LaNiSiH (P4/nmm, No. 129) was studied in r²SCAN, where its imaginary part of the interband dielectric function at 3 eV equals 8.1 and its imaginary part of the interband dielectric function at 5 eV equals 8.3.
Ni3IrTe8 (C2/m) was studied in r2SCAN+rVV10, where its imaginary part of the interband dielectric function at 0.5 eV equals 72, its imaginary part of the interband dielectric function at 0.75 eV equals 46, its imaginary part of the interband dielectric function at 1 eV equals 36, its imaginary part of the interband dielectric function at 1.25 eV equals 33, its imaginary part of the interband dielectric function at 1.5 eV equals 28 and its imaginary part of the interband dielectric function at 2 eV equals 20.
Within r²SCAN, MgRh4Si6 (I-42m, No. 121) is found to have an imaginary part of the interband dielectric function at 0.5 eV of 15, an imaginary part of the interband dielectric function at 0.75 eV of 24, an imaginary part of the interband dielectric function at 1 eV of 19, an imaginary part of the interband dielectric function at 1.25 eV of 15, an imaginary part of the interband dielectric function at 1.5 eV of 12 and an imaginary part of the interband dielectric function at 2 eV of 12.
CsCl-type cobalt monosilicide was studied in r²SCAN, where its imaginary part of the interband dielectric function at 3 eV equals 16 and its imaginary part of the interband dielectric function at 5 eV equals 8.2.